{"formula": "CaB12H12", "sg": "C2/c", "case": "hole-type charge carriers", "xc": "HSE06 with spin–orbit coupling", "remark": "The holes are so heavy that they may hop rather than move in bands, which the calculation assumes", "Seebeck coefficient at 600 K and a carrier concentration of 1e+18 cm⁻³ [μV K⁻¹]": 832, "Seebeck coefficient at 600 K and a carrier concentration of 1e+19 cm⁻³ [μV K⁻¹]": 633, "Seebeck coefficient at 600 K and a carrier concentration of 1e+20 cm⁻³ [μV K⁻¹]": 435, "Seebeck coefficient at 600 K and a carrier concentration of 1e+21 cm⁻³ [μV K⁻¹]": 240}